ScHfZnIn (P4mm); PET-OMat-S (machine-learned potential) (remark: without LO-TO splitting); top optical phonon: 193 cm-1
PbTl₂Se₂O₈ (#166); PBEsol; lowest optical phonon at the zone centre (negative if imaginary): -41.24 cm⁻¹; mean electronic relative permittivity: 4.301; long-wavelength refractive index (mean over directions): 2.074; birefringence (extraordinary less ordinary index): 0.011
MgScCo3Ni (R3m); r2SCAN+rVV10; net moment: 0.67 μB/atom
AlGa3P4 (P3m1), +5.4% shear strain between [0001] and [1-100]; PBEsol (remark: without LO-TO splitting); top optical phonon: 441 cm-1
Zr-Rh-Pd-Au compound ZrRhPdAu (#47), uniaxial strain ε = +1.6% along [010]; r2SCAN; volume: 16.4 Å³/atom
lead bismuth oxide (Pb₄Bi₂O) (#139); vdW-DF-cx; volume: 29.4 Å³/atom
K₂VI₃F (#71); LDA; net moment: 0.43 μB/atom
InGaAlVAs₄ (#6), uniaxial strain ε = +2.4% along [100]; r2SCAN; lowest optical phonon at the zone centre (negative if imaginary): 46.00 cm⁻¹
Ta2NbWRu2 (Cmmm), at 20 GPa; r2SCAN; theoretical band gap: 0.00 eV
sodium lead thallium bromide (NaPbTlBr₆) (#149); DD-r2SCANH; theoretical smallest direct gap: 3.238 eV
Sr₂SiO₄ (#139); AFQMC; cohesive energy: 5.812 eV/atom
NaAlGeO₄ (#82); r2SCAN+rVV10 (remark: doubtful); hole mass (harmonic mean over directions): 2.993 m_e
Ni-Cu compound NiCu₄ (#87); EAM (force field); lowest optical phonon at the zone centre (negative if imaginary): 154.9 cm⁻¹
ordered AlP₀.₅As₀.₂₅Sb₀.₂₅ (#38), (001) in-plane biaxial strain of +1.5%, no out-of-plane cell relaxation; HSE12; theoretical smallest direct gap: 1.532 eV
calcium indium germanide (CaInGe) (#12); PBEsol; lowest optical phonon at the zone centre (negative if imaginary): 65.80 cm⁻¹; electron-phonon coupling constant λ: 0.500; electrons' mean free path at 300 K: 6.661 nm
Na2O (Fm-3m); PBEsol; highest zone-centre vibration of the computed cell: 350.9 cm⁻¹